Calculated properties

Formula & Symmetry & Theory & Remark & Formation energy [eV per atom] & measured \\
\hline
CuGa3P2Te2 & P-4m2 & DFT-PBEsol & - & -0.3 & - \\
Ca2PbSb2 & Immm & DFT (LDA) & - & -0.7 & - \\
Ni3Al & I4/mmm & DFT (LDA) & - & -0.4 & Ni3Al (Pm-3m): formation enthalpy -153.1 kJ/mol \\
LaZnGa3 & I-4m2 & DFT-HSE06 & - & -0.6 & - \\
Ga2Al2As3P & Cmm2 & DFT (LDA) & - & -0.4 & - \\
ZrZn & P4/mmm & PET-OMAD-S (machine-learned potential) & - & -0.3 & - \\
K2TaNbO6 & Cm & MACE-MPA-0+D3(BJ) (machine-learned potential) & - & -2.8 & - \\
YFeB2O6 & R-3 & DFT (LDA) & not the ground state; doubtful: it includes the strain energy of another functional's geometry & -2.7 & - \\